At the DD-RSH-CAM level, N<sub>i</sub> in Na<sub>2</sub>Li(NH<sub>2</sub>)<sub>3</sub> (P4<sub>2</sub>/m) shows a (+1/0) level relative to the valence band maximum of 2.69 eV, a (+1/0) level's depth below the conduction band minimum of 3.50 eV, a (0/−1) level relative to the valence band maximum of 5.21 eV and a (0/−1) level's depth below the conduction band minimum of 0.99 eV. According to r²SCAN+rVV10, Pb<sub>3</sub>SnTe<sub>4</sub> (P4/mmm) has an atomic volume of 33.6 Å³/atom. At the r²SCAN with HSE06 band edges level, Ge vacancy in BeZnGe2As4 (I-42m) (in the growth that favours it most) shows a ΔH<sub>f</sub> (E<sub>F</sub> = E<sub>VBM</sub> + E<sub>g</sub>/2) of 1.65 eV. According to r²SCAN+rVV10, the (001) face of monoclinic AuTe₂F (No. 8) (Te-terminated, with Au beneath) has an electron work function of 5.61 eV.